Formula, Symmetry, System, Theory, Remark, Surface energy [J/m²]
Pt8Sn, No. 139, "(110) facet, 11.8 Å thick layer", r2SCAN+D3(BJ)+SOC, doubtful: it includes the strain energy of another functional's geometry, 2.55